r2SCAN-D4//ωB97X-D3(BJ) gives the product complex of the gas-phase protolysis Pt(acac)2 + HI → Pt(acac)I + Hacac (singlet; Hacac: acetylacetone (enol), acac: acetylacetonate) (remark: not checked against measurements) a 298 K enthalpy referenced to the isolated reactants of -64.8 kJ/mol.
PBE0-D3(BJ)//ωB97X-D3(BJ) predicts that the reactant complex of the gas-phase abstraction Ru(EtCp)(dmpd) + H → Ru(cyclo[C(CHCH3)CHCHCHCH])(dmpd) + H2 (doublet; dmpd: 2,4-dimethylpentadienyl) (remark: not checked against measurements) has a 298 K enthalpy referenced to the isolated reactants of -1.3 kJ/mol.
PBE0-D3(BJ)//ωB97X-D3(BJ) (ωB97X-V for some structures) gives an intermediate in the gas-phase ligand-exchange reaction WOF4 + AlH3 → WH(O)F3 + AlH2F (singlet, both breaking and forming bonds present) (remark: not checked against measurements) a 298 K enthalpy referenced to the isolated reactants of -123.7 kJ/mol.
PW6B95-D3(BJ)//ωB97X-D3(BJ) predicts that an intermediate of the gas-phase ligand exchange TiF4 + Al(N(CH3)2)3 → Ti(N(CH3)2)F3 + Al(N(CH3)2)2F (singlet, with both the old and the new bonds) (remark: not checked against measurements) has a 298 K enthalpy referenced to the isolated reactants of -182.4 kJ/mol.
PW6B95-D3(BJ)//ωB97X-D3(BJ) gives the pre-reactive complex in the gas-phase reaction of MoOF4 with SiH(OSiH3)3 to give MoH(O)F3 and SiF(OSiH3)3 (singlet; second reactant: a molecular model of a hydride; surface modeled: silica) (remark: not checked against measurements) a 298 K enthalpy referenced to the isolated reactants of -59.8 kJ/mol.
ωB97M-V//ωB97X-D3(BJ) predicts that the product complex of the gas-phase ligand exchange Cu(dmap)2 + SiH2Cl2 → Cu(dmap)Cl + SiH2ClOCH(CH2N(CH3)2)(CH3) (doublet; dmap: 1-dimethylamino-2-propoxide) (remark: not checked against measurements) has a 298 K enthalpy referenced to the isolated reactants of -136.7 kJ/mol.
ωB97M-V//ωB97X-D3(BJ) predicts that the reactant complex of the gas-phase ligand exchange RhCl(PF3)2 + Si2H6 → RhH(PF3)2 + SiH3SiH2Cl (singlet) (remark: not checked against measurements) has a 298 K enthalpy referenced to the isolated reactants of -95.4 kJ/mol.
PBE0-D3(BJ)//ωB97X-D3(BJ) predicts that the reactant complex of the gas-phase protolysis MoO2Cl2 + H2O2 → MoO2(OOH)Cl + HCl (singlet) (remark: not checked against measurements) has a 298 K enthalpy referenced to the isolated reactants of -32.2 kJ/mol.
PBE0-D3(BJ)//ωB97X-D3(BJ) predicts that the reactant complex of the gas-phase abstraction TiCpCl3 + H → TiCpCl2 + HCl (spin multiplicity 2) (remark: not checked against measurements) has a 298 K enthalpy referenced to the isolated reactants of 0.1 kJ/mol.
ωB97M-V//ωB97X-D3(BJ) (ωB97X-V for some structures) predicts that the reactant complex of the gas-phase ligand exchange MoO2(acac)2 + AlH3 → MoH(O)2(acac) + AlH2(acac) (singlet; acac: acetylacetonate) (remark: not checked against measurements) has a 298 K enthalpy referenced to the isolated reactants of -113.4 kJ/mol.
PW6B95-D3(BJ)//ωB97X-D3(BJ) gives the reactant-side complex along the gas-phase abstraction path from InCl3 + SiH3 to InCl2 + SiH3Cl (spin multiplicity 2) (remark: not checked against measurements) a 298 K enthalpy referenced to the isolated reactants of -49.3 kJ/mol.
ωB97M-V//ωB97X-D3(BJ) gives the product complex of the gas-phase reaction Zr(N(CH3)2)4 + SiH3OH → Zr(N(CH3)2)3(OSiH3) + HN(CH3)2 (singlet; second reactant: a molecular model of a lone silanol, in its smallest model; surface modeled: silica) (remark: not checked against measurements) a 298 K enthalpy referenced to the isolated reactants of -160.9 kJ/mol.
r2SCAN-D4//ωB97X-D3(BJ) predicts that the pre-reactive complex in the gas-phase reaction of WCl5 with SiF(OSiH3)3 to give WCl4F and SiCl(OSiH3)3 (doublet; second reactant: a molecular model of a fluoride; surface modeled: silica) (remark: not checked against measurements; strong spin-orbit coupling is left out) has a 298 K enthalpy referenced to the isolated reactants of -33.9 kJ/mol.
PBE0-D3(BJ)//ωB97X-D3(BJ) gives the reactant complex of the gas-phase reaction Si(CH3)2(N(CH3)2)2 + SiH3OH → Si(CH3)2(OSiH3)(N(CH3)2) + HN(CH3)2 (singlet; second reactant: a molecular model of a lone silanol, in its smallest model; surface modeled: silica) (remark: not checked against measurements) a 298 K enthalpy referenced to the isolated reactants of -38.2 kJ/mol.
r2SCAN-D4//ωB97X-D3(BJ) (ωB97X-V for some structures) gives the reactant complex of the gas-phase reaction Ru(cymene) + Si(OH)(NH2)3 → RuH(OSi(NH2)3)(cymene) (triplet; second reactant: a molecular model of a silanol on nitride; surface modeled: silicon nitride; cymene: p-cymene) (remark: not checked against measurements) a 298 K enthalpy referenced to the isolated reactants of -131.6 kJ/mol.
PBE0-D3(BJ)//ωB97X-D3(BJ) gives the reactant-side complex (gas-phase ligand exchange, ScBr3 + Al(CH3)2Cl → ScBr2Cl + Al(CH3)2Br) (multiplicity = 1) (remark: not checked against measurements) a 298 K enthalpy referenced to the isolated reactants of -132.6 kJ/mol.
PBE0-D3(BJ)//ωB97X-D3(BJ) gives the ZnCl2···H2O2 precursor complex on the gas-phase protolysis pathway to Zn(OOH)Cl + HCl (multiplicity = 1) (remark: not checked against measurements) a 298 K enthalpy referenced to the isolated reactants of -56.3 kJ/mol.
ωB97M-V//ωB97X-D3(BJ) predicts that the reactant complex of the gas-phase abstraction MoO2(acac)2 + H → MoO2(CH3C(O)CHC(CH2)O)(acac) + H2 (doublet; acac: acetylacetonate) (remark: not checked against measurements) has a 298 K enthalpy referenced to the isolated reactants of 0.8 kJ/mol.
r2SCAN-D4//ωB97X-D3(BJ) gives the NbF5···H2O2 precursor complex on the gas-phase protolysis pathway to Nb(OOH)F4 + HF (multiplicity = 1) (remark: not checked against measurements) a 298 K enthalpy referenced to the isolated reactants of -72.9 kJ/mol.
PBE0-D3(BJ)//ωB97X-D3(BJ) gives the reactant complex of the gas-phase silylation Ni(acac)2 + Si2H6 → Ni(SiH3)(acac) + SiH3OC(CH3)(CHC(CH3)(O)) (triplet; acac: acetylacetonate) (remark: not checked against measurements; a ground state's spin is unsure) a 298 K enthalpy referenced to the isolated reactants of -22.3 kJ/mol.
ωB97M-V//ωB97X-D3(BJ) predicts that an intermediate of the gas-phase ligand exchange Rh(C2H4)2(acac) + AlH3 → RhH(C2H4)2 + AlH2(acac) (singlet, with both the old and the new bonds; acac: acetylacetonate) (remark: not checked against measurements) has a 298 K enthalpy referenced to the isolated reactants of -154.7 kJ/mol.
PW6B95-D3(BJ)//ωB97X-D3(BJ) gives the reactant-side complex (gas-phase ligand exchange, InCl3 + AlH(CH3)2 → InHCl2 + Al(CH3)2Cl) (multiplicity = 1) (remark: not checked against measurements) a 298 K enthalpy referenced to the isolated reactants of -102.1 kJ/mol.
r2SCAN-D4//ωB97X-D3(BJ) predicts that an intermediate in the Pt(SiH3)(CH3)(CO)2 + CH4 channel of the gas-phase Pt(CH3)2(CO)2 + SiH4 reaction (spin singlet, Pt-C retained and Pt-Si formed, other reacting bonds absent) (remark: not checked against measurements) has a 298 K enthalpy referenced to the isolated reactants of 27.0 kJ/mol.
PW6B95-D3(BJ)//ωB97X-D3(BJ) gives the pre-reaction complex for the gas-phase abstraction reaction WOF4 + H → WOF3 + HF (spin multiplicity 2) (remark: not checked against measurements; strong spin-orbit coupling is left out) a 298 K enthalpy referenced to the isolated reactants of 0.6 kJ/mol.